DFT results

With HSE06 on r²SCAN geometries, we obtain for an In atom (bonded to 6 O; 3.66 Å from the defect) at an O vacancy (charge +2; the missing O was bonded to 2 In, 1 Ga and 1 Zn; nearest metals Zn at 1.9 Å, In at 2.3 Å, In at 2.5 Å, Ga at 2.5 Å and Ga at 3.6 Å) in amorphous 10:1:1 indium-gallium-zinc oxide (remark: such values missed their lab check, which had only other elements; a learned potential made the glass) a QCC C_Q for In-115 of -196 MHz.

Calculations on an In atom (bonded to 6 O at 2.13 to 2.24 Å) in amorphous In-Zn oxide (In:Zn = 5:1) (defect-free, quenched sample 1) with HSE06 on r²SCAN geometries (remark: such values missed their lab check, which had only other elements; a learned potential made the glass) yield a QCC C_Q for In-115 of -172 MHz.

With LAK on r²SCAN geometries, we obtain for an In atom (neighbours O at 2.02, 2.07, 2.08, 2.22 and 2.33 Å; nearest metal Zn at 2.99 Å; 2.72 Å from the defect) at interstitial H (charge +1; as a hydroxyl; nearest metals In at 2.6 Å, In at 2.7 Å, In at 2.7 Å, Zn at 2.9 Å and Ga at 3.0 Å) in amorphous 3:1:2 indium-gallium-zinc oxide (remark: such values missed their lab check, which had only other elements; a learned potential made the glass; the structure isn't a minimum in HSE06) a QCC C_Q for In-115 of 194 MHz and an asymmetry parameter η of the electric field gradient tensor of 0.69.

With LAK on r²SCAN geometries, we obtain for an In atom (with a share of the trapped electrons; neighbours O at 2.07, 2.14 and 2.23 Å; nearest metal Zn at 2.59 Å; 2.91 Å from the defect) at interstitial H (charge -1; as a hydroxyl; nearest metals Zn at 2.4 Å, Zn at 2.7 Å, In at 2.7 Å, In at 2.7 Å and In at 2.8 Å) in amorphous 1:3:6 indium-gallium-zinc oxide (remark: such values missed their lab check, which had only other elements; a learned potential made the glass; metals trap two of the electrons, and in HSE06 such forms are almost never as stable as charge +1; includes a lasting rearrangement of the glass) a QCC C_Q for In-115 of 300 MHz and an asymmetry parameter η of the electric field gradient tensor of 0.80.

Calculations on an In atom (bonded to 5 O; to 6 O without the defect; 2.58 Å from the defect) at an O vacancy holding one H (charge +1; as H on metal; the missing O was bonded to 3 In; nearest metals In at 2.1 Å, In at 2.1 Å, In at 2.6 Å, In at 3.3 Å and Zn at 3.5 Å) in amorphous In-Ga-Zn oxide (In:Ga:Zn = 2:1:2) with HSE06 on r²SCAN geometries (remark: such values missed their lab check, which had only other elements; a learned potential made the glass) yield a QCC C_Q for In-115 of -326 MHz.

Calculations on an In atom (bonded to 5 O; 3.59 Å from the defect) at an O vacancy (charge +2; the missing O was bonded to 4 In; nearest metals In at 2.2 Å, In at 2.3 Å, In at 2.3 Å, In at 2.7 Å and In at 3.6 Å) in non-crystalline In2O3 with LAK on r²SCAN geometries (remark: such values missed their lab check, which had only other elements; a learned potential made the glass; includes a lasting rearrangement of the glass) yield a QCC C_Q for In-115 of -195 MHz.

Calculations on an In atom (bonded to 5 O; to 6 O without the defect; 3.24 Å from the defect) at interstitial H (charge +1; as a hydroxyl; nearest metals Ga at 2.3 Å, Ga at 2.4 Å, Ga at 2.5 Å, In at 3.1 Å and In at 3.2 Å) in non-crystalline In-Ga oxide of metal composition In:Ga = 1:5 with HSE06 on r²SCAN geometries (remark: such values missed their lab check, which had only other elements; a learned potential made the glass) yield a QCC C_Q for In-115 of 344 MHz.

Calculations on an In atom (bonded to 5 O; 2.65 Å from the defect) at an O vacancy holding one H (charge +1; as H on metal; the missing O was bonded to 3 In and 1 Zn; nearest metals Zn at 1.9 Å, In at 2.1 Å, In at 2.5 Å, In at 2.6 Å and Zn at 3.5 Å) in amorphous 2:1:1 indium-gallium-zinc oxide with LAK on r²SCAN geometries (remark: such values missed their lab check, which had only other elements; a learned potential made the glass) yield a QCC C_Q for In-115 of 391 MHz.

Calculations on an In atom (bonded to 5 O; 3.97 Å from the defect) at interstitial H (charge -1; as H on metal; nearest metals Ga at 1.6 Å, Ga at 2.4 Å, Ga at 2.7 Å, Ga at 2.8 Å and Zn at 3.4 Å) in amorphous In-Ga-Zn oxide (In:Ga:Zn = 1:2:1) with HSE06 on r²SCAN geometries (remark: such values missed their lab check, which had only other elements; a learned potential made the glass; usually not the lowest form at this charge) yield a QCC C_Q for In-115 of -303 MHz.

With LAK on r²SCAN geometries, we obtain for an In atom (bonded to 4 O at 2.06 to 2.16 Å) in non-crystalline In-Zn oxide of metal composition In:Zn = 2:1 (pristine structure from quench run 1) (remark: such values missed their lab check, which had only other elements; a learned potential made the glass) a QCC C_Q for In-115 of -341 MHz.

Calculations on an In atom (bonded to 6 O; 3.69 Å from the defect) at an O vacancy (charge +2; the missing O was bonded to 2 In and 1 Ga; nearest metals In at 2.3 Å, In at 2.3 Å, Ga at 2.4 Å, Zn at 2.6 Å and Zn at 3.4 Å) in amorphous 4:2:3 indium-gallium-zinc oxide with r²SCAN (remark: such values missed their lab check, which had only other elements; a learned potential made the glass) yield a QCC C_Q for In-115 of -174 MHz and an asymmetry parameter η of the electric field gradient tensor of 0.32.

With LAK on r²SCAN geometries, we obtain for an In atom (bonded to 5 O; 2.67 Å from the defect) at interstitial H (charge -1; as a hydroxyl; nearest metals Zn at 2.4 Å, In at 2.7 Å, In at 2.8 Å, Ga at 2.9 Å and In at 3.1 Å) in amorphous In-Ga-Zn oxide (In:Ga:Zn = 2:2:1) (remark: such values missed their lab check, which had only other elements; a learned potential made the glass; metals trap two of the electrons, and in HSE06 such forms are almost never as stable as charge +1) a QCC C_Q for In-115 of -262 MHz.

With r²SCAN, we obtain for an In atom (with a share of the trapped electrons; neighbours O at 2.02, 2.12 and 2.19 Å; nearest metal Ga at 2.54 Å; 2.08 Å from the defect) at an O vacancy (charge 0; the missing O was bonded to 1 In and 2 Ga; nearest metals Ga at 1.4 Å, Ga at 2.0 Å, In at 2.1 Å, Ga at 3.4 Å and Ga at 3.4 Å) in non-crystalline In-Ga oxide of metal composition In:Ga = 1:2 (remark: such values missed their lab check, which had only other elements; a learned potential made the glass) a QCC C_Q for In-115 of -473 MHz and an asymmetry parameter η of the electric field gradient tensor of 0.15.

Calculations on an In atom (neighbours O at 2.12, 2.19, 2.19, 2.21 and 2.28 Å; H at 1.79 Å; nearest metal Ga at 2.96 Å; 1.79 Å from the defect) at interstitial H (charge -1; as H on metal; nearest metals In at 1.8 Å, In at 1.8 Å, Ga at 2.7 Å, Ga at 3.1 Å and In at 3.2 Å) in non-crystalline InGaZnO4 with HSE06 on r²SCAN geometries (remark: such values missed their lab check, which had only other elements; a learned potential made the glass; usually not the lowest form at this charge) yield a QCC C_Q for In-115 of -206 MHz and an asymmetry parameter η of the electric field gradient tensor of 0.66.

With HSE06 on r²SCAN geometries, we obtain for an In atom (neighbours O at 2.11, 2.14, 2.20 and 2.28 Å; H at 1.80 Å; nearest metal Zn at 3.19 Å; 1.76 Å from the defect) at an O vacancy holding one H (charge +1; as H on metal; the missing O was bonded to 1 In, 1 Ga and 1 Zn; nearest metals In at 1.8 Å, Zn at 2.5 Å, Ga at 2.6 Å, In at 3.2 Å and Zn at 3.4 Å) in amorphous In-Ga-Zn oxide (In:Ga:Zn = 1:1:4) (remark: such values missed their lab check, which had only other elements; a learned potential made the glass) a QCC C_Q for In-115 of -232 MHz and an asymmetry parameter η of the electric field gradient tensor of 0.50.

With r²SCAN, we obtain for an In atom (bonded to 5 O at 2.05 to 2.57 Å) in non-crystalline In-Zn oxide of metal composition In:Zn = 1:1 (pristine structure from quench run 2) (remark: such values missed their lab check, which had only other elements; a learned potential made the glass) a QCC C_Q for In-115 of 232 MHz and an asymmetry parameter η of the electric field gradient tensor of 0.85.